{"compound": "LaRuSn3", "space_group": "I4mm", "system": "antimony-for-tin substitution (6-fold site), substituted fraction x = 1/15", "method": "OFR2", "density of states N(E) averaged over approximately E_F ± 0.4 eV [states/eV per atom]": 0.441}
{"compound": "Sc5Ge3", "space_group": "Fmmm", "system": "manganese-for-scandium substitution (14-fold site), substituted fraction x = 1/20", "method": "DFT-HSE06", "remark": "doubtful: the cells may be in different spin or electronic states, so their differences needn't come from the stated change", "density of states N(E) averaged over approximately E_F ± 0.4 eV [states/eV per atom]": 0.513}
{"compound": "ZrSn3S7Te", "space_group": "P3m1", "system": "neutral tellurium-on-tin antisite (site 3 of 3), 36 atoms/cell", "method": "r2SCAN+D3(BJ)", "density of states N(E) averaged over approximately E_F ± 0.4 eV [states/eV per atom]": 0.179}
{"compound": "Zr3TiNb3N8", "space_group": "R-3m", "method": "HSE12", "density of states N(E) averaged over approximately E_F ± 0.4 eV [states/eV per atom]": 0.263}
{"compound": "epsilon-Ti2N", "space_group": "P4_2/mnm", "method": "DFT-r2SCAN", "density of states N(E) averaged over approximately E_F ± 0.4 eV [states/eV per atom]": 0.471}
{"compound": "Sn3Ge4", "space_group": "P-1", "system": "Sb substituting for Sn (site 3 of 3), 1 in 12", "method": "DFT-HSE06", "density of states N(E) averaged over approximately E_F ± 0.4 eV [states/eV per atom]": 0.142}
{"compound": "NiAl12", "space_group": "Im-3", "method": "MGGAC", "density of states N(E) averaged over approximately E_F ± 0.4 eV [states/eV per atom]": 0.364}
{"compound": "Mg3AuZn2", "space_group": "P4/mmm", "method": "optPBE-vdW", "density of states N(E) averaged over approximately E_F ± 0.4 eV [states/eV per atom]": 0.311}
{"compound": "Mg5In6Al", "space_group": "Immm", "system": "neutral magnesium-on-indium antisite (next to 1 Al, 4 In and 7 Mg), 36 atoms/cell", "method": "DFT-HSE06", "density of states N(E) averaged over approximately E_F ± 0.4 eV [states/eV per atom]": 0.355}
{"compound": "ordered Sn0.2Ge0.6Si0.2", "space_group": "Cm", "method": "vdW-DF-cx", "density of states N(E) averaged over approximately E_F ± 0.4 eV [states/eV per atom]": 0.056}
{"compound": "Pt3Ni5Ge3Si5", "space_group": "Cm", "method": "HSE12", "density of states N(E) averaged over approximately E_F ± 0.4 eV [states/eV per atom]": 0.222}
{"compound": "La3Pt3P2", "space_group": "Cmcm", "method": "DFT (LDA)", "density of states N(E) averaged over approximately E_F ± 0.4 eV [states/eV per atom]": 0.499}